Task: estimate the LAK on r2SCAN geometries result for an O atom (of a hydroxyl; neighbours Zn at 2.01 Å (which has 4 O), In at 2.26 Å (6 O), In at 2.29 Å (3 O); H at 0.972 Å; 0.97 Å from the defect) at interstitial H (charge -1; as a hydroxyl; nearest metals Zn at 2.4 Å, Ga at 2.6 Å, In at 2.6 Å, In at 2.7 Å and Ga at 2.9 Å) in underdense amorphous InGaZnO$_{4}$ of density 5.24 g/cm³ (remark: such values missed their lab check; a learned potential made the glass; metals trap two of the electrons, and in HSE06 such forms are almost never as stable as charge +1).
Answer: electric quadrupole coupling constant C_Q of the O-17 nucleus -6.51 MHz and asymmetry parameter η of the electric field gradient tensor 0.39